Formula & Space group & Case & Theory & Remark & Result \\
\hline
CH2OH* → CHOH* + H* on the Si-terminated tetragonal MoSi2(112) surface & - & - & r2SCAN+rVV10//rev-vdW-DF2 & not checked against measurements; the surface itself rearranges & ΔE_rxn (species adsorbed separately) 0.16 eV \\
Zr & P63/mmc & interstitial H atom (H_i), most stable site without zero-point energy, H next to 4 Zr & r2SCAN meta-GGA & - & lowest of the three local vibrational mode energies of H (host atoms fixed) 135 meV; second-lowest of the three local vibrational mode energies of H (host atoms fixed) 159 meV; highest vibrational mode energy ħω of H (host atoms fixed) 159 meV \\
Si(nPr)(OMe)3 adsorbed on bare Cu(111) & - & coverage 0.67 per nm², intact & r2SCAN+rVV10 & - & q_ads (Bader, net) -0.05 e; ΔΦ -1.00 eV \\
Si–O scission in SiO2 by NH2OH(aq) (attacking atom: O, cluster model: Si(OSiH3)F2-OSiH3) & - & 3 further explicit waters, etchant at 1 mol/L, associative path & ωB97M-V/SMD//B3LYP-D4 & this method missed its lab check; the change with temperature is unreliable & ΔG‡ at 80 °C (maximum rise in G from the reactants or any prior on- or off-path minimum) 63.3 kJ/mol; log10 of the pseudo-first-order Eyring rate constant per bond in s⁻¹ at 80 °C and 1 mol/L etchant 3.5 \\
adsorbed SiF4 on hydroxylated hexagonal-phase La2O3(0001) with a hydroxyl density of 10.0 OH nm⁻² & - & coverage 0.83 per nm², intact & r2SCAN+rVV10 & not checked against measurements; one of several forms of this termination; the surface is metastable, as it has a lower form; a bond of the surface opens & Ead (negative values indicate attraction to the surface) -2.55 eV \\
diamond cubic Si & Fd-3m & Se on a lattice site (Se_Si) & HSE06 hybrid DFT & - & shortest Se–Si bond length, q = +1 2.48 angstrom; displacement of Se from the lattice site in charge state +1 0.01 angstrom; shortest Se–Si bond length, q = 0 2.47 angstrom; displacement of Se from the lattice site in charge state 0 0.03 angstrom \\
wurtzite-type AlN containing Hf at 6.25% of cation sites and charge-balancing cation vacancies at 2.08% of cation sites & - & (0001) film at -1% biaxial strain, one quasi-random Al44Hf3N48 cell & r2SCAN meta-GGA & the same calculation in r2SCAN+rVV10 missed its lab check & kt² 6.2 % \\
amorphous In-Ga-Zn oxide (In:Ga:Zn = 2:2:1) & - & O atom (of a hydroxyl; neighbours Zn at 2.00 Å (which has 4 O), In at 2.18 Å (6 O); H at 0.976 Å; 0.98 Å from the defect) at interstitial H (charge +1; as a hydroxyl; nearest metals Zn at 2.4 Å, Zn at 2.4 Å, In at 2.7 Å, In at 3.4 Å and Ga at 3.5 Å) & LAK on r2SCAN geometries & such values missed their lab check; a learned potential made the glass & C_Q(¹⁷O) 6.45 MHz; electric field gradient asymmetry parameter 0.87 \\
α-cristobalite SiO2(101) with 4.9 single silanols per nm² & - & Zn atom (in C2H7HfO3Zn; bonded to 2 O and C) of the adsorbed product of the step Hf-O-H* + ZnEt2 → Hf-O-ZnEt* + C2H6 (earlier: HfCl4 binds at O-H and loses Cl as HCl, then H2O replaces the grafted group's Cl with OH, releasing HCl (three times)), coverage 0.61 per nm² & PBEsol ΔSCF on r2SCAN+rVV10 geometries & its lab check passed, but had no case like this; its calibration, in a metal, may not carry over; the product may have lower forms & Zn 2p3/2 core ionization energy (relative to the vacuum level of the surface with no adsorbate, calibrated using one experimental peak) 1028.05 eV \\
Mo(CH2CHCH2)(CO) adsorbate on Mo(110) & - & - & optB88-vdW//rev-vdW-DF2 & the same calculation in rev-vdW-DF2 missed its lab check & reaction energy to form it from solid molybdenum and gaseous CH4, H2O and H2 2.54 eV \\
the reaction Mo((CH3)3CN)* → Mo* + (CH3)3CN* on Si-terminated Mo3Si(110) & - & - & RPBE//rev-vdW-DF2 & - & barrier height from the adsorbed reactant to the transition state 1.16 eV \\
the aqueous cleavage of the Hf-O bond of Hf(OH)3-OTi(OH)3 (a cluster model of doped or mixed HfO2) by HF & - & 3 further explicit waters, etchant at 1 mol/L, a path on which the metal first binds the new group & ωB97M-V/SMD//B3LYP-D4 & this method missed its lab check; the metal has fewer neighbors than in many solids, so may react far more easily than its film; the metal may hold too few waters; ωB97M-V's barriers on metals are below measured ones; forms with a further bridge, which can be much lower, were left out & gas-phase electronic contribution to the activation free energy at 25 °C 49.8 kJ/mol; continuum solvation contribution to the Gibbs energy of activation at 25 °C 22.4 kJ/mol; zero-point component ΔE_ZPE of the Gibbs activation energy at 25 °C -3.9 kJ/mol; thermal correction to ΔH‡ at 25 °C (ZPE not included) -2.9 kJ/mol; entropic contribution (−TΔS‡) to the Gibbs free energy of activation at 25 °C 4.6 kJ/mol \\